Simulation summary

PBEsol gives Cd2Mg6Se9Te3Zn4 (Pm) (keeping the Mg6Cd2Zn4Te3S9 lattice) an avg. NN distance r_NN of 2.490 Å and a mean distance d_avg of the 4 nearest atoms from the Se site of 2.507 Å.
rVV10 gives Cu2O6Sn3Zn (P4mm) (keeping the Cd2Sn3ZnO6 lattice) a density of electronic states g(E) within roughly 0.4 eV on either side of the Fermi level of 0.425 states/eV per atom.
r2SCAN+rVV10 gives C12Cl8N4S2 (C2/m) (at 1 GPa) a cell volume per atom of 15.5 Å³ per atom.
HSE06@PBE gives Mg3ZnO4 (Pmmm) a theoretical bandgap energy of 4.91 eV.
PET-MAD-S 1.6 (machine-learned potential) predicts that Hf6PtSn (P3) has a polycrystalline shear wave velocity of 1.948 km s⁻¹ and a θ_D from elastic constants of 236.3 K.
PBEsol predicts that Nb2Ir5Al (Pmmm) has a formation energy from the elements of -0.63 eV atom⁻¹.
r²SCAN gives MoNbTaW (F-43m) (uniaxially strained by +2.25% along [001]) a D_calc of 13.62 g/cm³, an avg. NN distance r_NN of 2.799 Å, a minimum first-shell distance around Ta of 2.799 Å, a longest Ta–neighbour distance in the first coordination sphere of 2.799 Å and a mean transverse strain ε_trans of -0.702 %. Experiment gives unstrained MoNbTaW (bcc, Im-3m) a density of 13.7 g/cm³.
vdW-DF3-opt2 gives TiTaGe2Si2 (F222) a density of electronic states g(E) within roughly 0.2 eV on either side of the Fermi level of 0.314 states/eV per atom.
PBEsol gives Ta2Ni5Pd5 (Pmmm) a formation energy from the elements of -0.29 eV atom⁻¹.
HSE06 gives Al6As5Sb (Pm) (remark: doubtful) an electron band mass of 0.30 m0.
r2SCAN+D3(BJ) gives carbon dioxide (Pbcn) (remark: doubtful) a hole conductivity effective mass (directional harmonic mean) of 3.274 m0.
PET-OMat-S (machine-learned potential) gives Fe4Pt3Pd (C2/m) a lowest Γ-point phonon frequency excluding acoustic modes (imaginary reported as negative) of 95.16 cm-1.